formula, symmetry, method, result
Cd₄SnSiO₈, "I4̄, No. 82", MACE-MPA-0 (machine-learned potential), atomic volume 15.3 Å³/atom
Rb4AuI2Cl, P2/m, SevenNet-l3i5+D3(BJ) (machine-learned potential), bulk elastic modulus 13 GPa